First-principles data

According to GGA-PBE, hexagonal MgFeGe (space group P-62m) (remark: doubtful: it includes the strain energy of another functional's geometry) has a formation energy of -0.04 eV per atom.

According to optB86b-vdW, AlB2-type niobium diboride has a formation energy of -0.75 eV per atom. Experiment gives NbB2 (P6/mmm) a formation enthalpy of -59 kcal/mol (298 K).

According to r2SCAN+rVV10, monoclinic ordered Hf0.25Ti0.75Si (space group P21/m) (remark: doubtful: it includes the strain energy of another functional's geometry) has a formation energy of -0.82 eV per atom.

At the r²SCAN level, tetragonal HfSnSi2O8 (space group I-4m2) (remark: doubtful: it includes the strain energy of another functional's geometry) shows a formation energy of -2.95 eV per atom.